| compound | symmetry | method | remark | mixing energy relative to HfAu4Hg and HfLi4Hg in the C2/m structure [meV per atom] |
|---|---|---|---|---|
| HfLiAu3Hg | Cm | MACE-MPA-0 (machine-learned potential) | doubtful: the cell and its end members may not have kept one structure | -144.6 |
| HfLi2Au2Hg | Cm | r2SCAN | doubtful: the cell and its end members may not have kept one structure | -239.7 |